DFT results

According to GGA-PBEsol, AlGaAsSb (space group Cc) (remark: doubtful) has a mean electronic relative permittivity of 13.30 and a long-wavelength refractive index (mean over directions) of 3.646.